reaction Co(Me-amd)* → Co* + Me-amd* on Al/Co-terminated CoAl(110), Me-amd: N,N'-dimethylacetamidinate by rev-vdW-DF2 (remark: the program warned about an electronic state) => Co-N distance in the transition state (breaking bond) 2.44 Å, magnitude of the transition state's imaginary frequency (rigid slab) 51 cm-1, net Bader charge on the adsorbate in the transition state -0.95 e, zero-point correction to the forward barrier 0.01 eV